r²SCAN predicts that AuGa4Pt3Y2 (P-4m2) has an electrons per atom (filled shells, Ga 4s) of 1.2, a band centre from the Fermi level (filled shells, Ga 4s) of -7.09 eV, an electrons per atom (filled shells, Ga 4p) of 2.3 and a band centre from the Fermi level (filled shells, Ga 4p) of -3.50 eV.
r²SCAN predicts that BBaIr2P (I4mm) has a quadrupole coupling size (B) of 1.19 MHz, a highest NQR line (B) of 0.593 MHz, a field gradient Vzz (P) of -3.88 ×10²¹ V/m² and a field gradient's asymmetry (P) of 0.00.
r²SCAN gives BaAu10In2 (Fmmm) a states at the Fermi level of 0.25 per eV per atom.
r2SCAN+rVV10 predicts that C30H32N6O2 (P-1) has a hole mass (at 12° from b) of 1.6 m_e, a hole mass (at 5° from a) of 6.2 m_e and a hole mass (at 3° from the normal to the ab plane) of 20 m_e.
r²SCAN predicts that Ca2CrNi3P4 (P-4m2) has a magnetisation of 0.21 T and a spin polarisation at Fermi level of 49 %.
r²SCAN predicts that HfIr2Si2 (I4/mmm) has a colour CIELAB (L*) of 75, a colour CIELAB (a*) of 1, a colour CIELAB (b*) of 7 and a colour CIELAB (C*) of 7.
r2SCAN+rVV10 gives C6H6ClNO2S (Cc) a hole mass (at 4° from a) of 8.8 m_e and a hole mass (along b) of 16 m_e.
r2SCAN + spin-orbit coupling gives Cl4I3Nb3Se (P3m1) a r2SCAN gap with the coupling of 0.92 eV.